[r2SCAN] Ba2SnS3F2 (space group Pnma): barium phonon band centre = 97 cm^-1, tin phonon band centre = 145 cm^-1, sulfur phonon band centre = 219 cm^-1, fluorine phonon band centre = 217 cm^-1